Calculated properties

stannite-type Cu2HgGeS4, copper vacancy diffusion, ion charge: 1, path: the easiest that leads in all three directions by r2SCAN on a learned potential's paths => activation energy for migration in all three dimensions 1.13 eV